r2SCAN+rVV10 run on EtCpH adsorbed on bare Cu(111), 1.14 intact molecules per nm² finished: shortest C(adsorbate)-Cu(surface) bond length = 2.21 angstrom, largest change in C-C bond length on adsorption = 0.045 angstrom